Simulation summary

crystal	system	functional	remark	transition-state energy relative to the separately adsorbed reactants [eV]
reaction acac* + HI* → Hacac* + I* on Ru(0001)	Hacac: acetylacetone (enol), acac: acetylacetonate	rev-vdW-DF2	this method missed its lab check; a lower minimum lies just before the saddle; the top lies below the separated reactants or products	-0.10
the reaction Mo((CH3)3CN)2(N(CH3)2)2* + O* → Mo((CH3)3CN)2(CH3NCH2)(N(CH3)2)* + OH* on Mo(110) precovered with 9.1 O per nm²	1.75 nm² cell	RPBE//rev-vdW-DF2	the layer rearranges into a higher form than its reference, and a lower one may exist	1.44